Formula & Space group & Case & Theory & Remark & Result \\
\hline
CuAg$_{3}$Hg$_{2}$Si$_{2}$S$_{8}$ & P1 & - & PET-OMat-S (machine-learned potential) & - & mean atomic volume 22 Å^3/atom \\
Ta$_{2}$SbO$_{7}$F & Cmmm & - & hybrid DFT (HSE06) & - & electron effective mass m* 0.33 m0 \\
ordered AgGe$_{0.5}$Si$_{0.5}$S$_{2}$(110) surface & Pmn2$_{1}$ & thickness t = 10.3 Å & hybrid DFT (HSE06) & - & calculated energy gap 2.9 eV \\
CaLaNiCu(010) surface & Amm2 & thickness t = 3.9 Å & HSEsol & - & calculated energy gap 0.0 eV \\
ZrSnS$_{3}$Se & Cm & neutral S monovacancy (site 3 of 3), 36-atom supercell, elemental reference states & r2SCAN+rVV10 & - & E$_{f}$ 1.7 eV \\
La2BiSbO8 & I-4 & - & hybrid DFT (HSE06) & - & E$_{form}$ -2.2 eV atom⁻¹ \\
gamma-gallium selenide & R3m & Mg at the Ga position (site 1 of 2), 1 in every 14 substituted & HSE06+D3(BJ) & - & substitutional energy 0.3 eV \\
Cu$_{2}$ZnSnSe$_{4}$ (CZTSe) & I$\bar{4}$2m & Sc at the Sn position, 1 in every 4 substituted & DFT (r2SCAN) & - & length of lattice vector a 5.682 angstrom; c-axis lattice parameter 11.42 angstrom; avg. dopant–NN distance (4 neighbors) 2.569 angstrom; ΔV$_{atom}$/V$_{atom}$ -0.297 % \\
TiCu$_{6}$Al$_{6}$ & C2/m & neutral Cu-on-Al antisite (site 1 of 3), 26-atom supercell, elemental reference states & DFT (PBEsol) & - & E$_{f}$ 0.7 eV \\
In$_{6}$GaTe$_{6}$Se & Cm & neutral Te monovacancy (site 4 of 6), 42-atom supercell, elemental reference states & mBEEF & doubtful: it includes the strain energy of another functional's geometry & E$_{f}$ 1.0 eV \\
TaCoAl2 & P4/mmm & - & v2-sregTM & - & electronic DOS in a window of about ±0.2 eV centered on the Fermi energy 0.450 states/eV per atom; Fermi velocity averaged over the Fermi surface 3.333 10⁵ m/s \\
Sr$_{2}$CuP$_{2}$O$_{8}$ & C2/m & Ge at the P position, 1 in every 4 substituted & DFT (PBEsol) & not the ground state & total magnetic moment per cell 1 μ_B; largest atomic spin magnetic moment 0.307 μ_B \\
CoPTe & Pmn2$_{1}$ & neutral P monovacancy, 24-atom simulation cell & DFT (PBEsol) & - & electronic DOS in a window of about ±0.4 eV centered on the Fermi energy 0.376 states/eV per atom \\
Mg$_{14}$MnGa & P$\bar{6}$m2 & neutral Mg monovacancy (next to 10 Mg and 2 Mn), 48-atom supercell, elemental reference states & DFT (r2SCAN) & - & E$_{f}$ 1.0 eV \\
Cs2K2HgSb2 & R-3m & (11-20) surface, 9.1 Å film & r2SCAN+SOC & doubtful: it includes the strain energy of another functional's geometry & E$_{surf}$ 0.2 J m⁻² \\
Ti$_{2}$InN & R3m & neutral B interstitial, 28-atom simulation cell & SOGGA & - & electronic DOS in a window of about ±0.4 eV centered on the Fermi energy 0.521 states/eV per atom \\
cubic BaNbO$_{3}$ & - & W at the Nb position, 1 in every 7 substituted & DFT (PBEsol) & - & substitutional energy 2.3 eV \\
Ni$_{2}$PtF$_{8}$ & - & (001) slab, thickness: approx. 8 Å, indexing: ordered cell, substitution: Cl for outermost F & AM05 & - & largest atomic spin magnetic moment 1.670 μ_B \\
Ta2Pt4Ni3 & C2/m & (001) surface, 15.1 Å film & hybrid DFT (HSE06) & doubtful: it includes the strain energy of another functional's geometry & E$_{surf}$ 2.5 J m⁻² \\
Ba$_{2}$LaTaO$_{6}$ & R$\bar{3}$ & Lu at the Ta position, 1 in every 4 substituted & DFT (r2SCAN) & doubtful: the moment doesn't fit the electron count, so bands are partly filled on this k-mesh & total magnetic moment per cell 1.002 μ_B; largest atomic spin magnetic moment 0.183 μ_B \\
Hg3Zn3SeS3Te2 & Cm & - & hybrid DFT (HSE06) & - & ρ$_{calc}$ 6.439 g/cm^3; average nearest-neighbor distance ⟨d$_{NN}$⟩ 2.483 angstrom; length of lattice vector a 15.53 angstrom; unit cell dimension b 4.215 angstrom; c-axis lattice parameter 10.05 angstrom; β (conventional cell) 105.7 deg \\
TlCuHfSe3 & Cmcm & - & hybrid DFT (HSE06) & - & calculated widest band gap in the vicinity of the Fermi level 1.262 eV; calculated gap between the highest occupied and lowest unoccupied levels 1.262 eV \\
Y-124 (Y-124) & - & - & AM05 & - & electronic DOS in a window of about ±0.4 eV centered on the Fermi energy 0.242 states/eV per atom \\
Ti$_{3}$TaRu$_{2}$ & P4/mmm & Nb at the Ta position, 1 in every 4 substituted & hybrid DFT (HSE06) & - & substitutional energy 0.0 eV \\